| formula | system | method | remark | calculated band gap Eg at Γ of the pristine host (no molecule present) [eV] | calculated cell bandgap at the Γ point with the molecule adjacent, prior to reaction [eV] | calculated supercell bandgap at the Γ point in the transition state [eV] | calculated cell bandgap at the Γ point after the reaction [eV] |
|---|---|---|---|---|---|---|---|
| hydrogenated amorphous SiC with 42 atomic percent hydrogen (simulated as Si40C44H60) | reaction Si-Si + HCl → Si-Cl + H-Si of one molecule with one Si-Si bond, at one 2.39 Å bond picked as typical, with the attacked Si bonded to 2 C and 2 Si, and the leaving Si to 1 H, 2 C and 1 Si at angles of 98°, 116° and 116° to the bond | r²SCAN+rVV10 | the glass is a bond-switching model | 2.84 | 2.81 | 2.64 | 2.88 |
| Si27C18O45H54 model of porous organosilicate glass (SiCOH) with two methyls for every three silicon atoms | reaction Si-CH3 + NH3 → Si-NH2 + CH4 of one molecule with one Si-CH3 bond, scission of a representative 1.84 Å bond, with 3 O and 1 C around the attacked silicon and 3 H and 1 Si around the leaving carbon, whose other bonds lie 109°, 111° and 112° from it | PBE0-D3(BJ) on r²SCAN+rVV10 geometries | the glass is a bond-switching model | 7.70 | 6.83 | 5.52 | 6.96 |
| hydrogenated a-SiCN containing 39 atom % H (Si36N22C28H54 supercell) | reaction Si-N + NH3 → Si-NH2 + H-N of one molecule with one Si-N bond, attack at Si 4-fold coordinated by N, leaving N 3-fold coordinated by Si at 112° and 127° to the reacting bond, one 1.79 Å bond chosen for low product energy | PBE0-D3(BJ) on r²SCAN+rVV10 geometries | the glass is a bond-switching model | 5.46 | 5.45 | 5.47 | 5.45 |
| silicon-rich hydrogenated amorphous silicon nitride (SiN:H) with 13% H (modelled as Si52N56H16) | reaction Si-H + H2O → Si-OH + H2 of one molecule with one Si-H bond, at one 1.49 Å bond picked for a low transition state and for a low product, with the attacked Si bonded to 2 H and 2 N, and the leaving H to 1 Si | r²SCAN+rVV10 | the glass is a bond-switching model | 2.51 | 2.47 | 2.54 | 2.51 |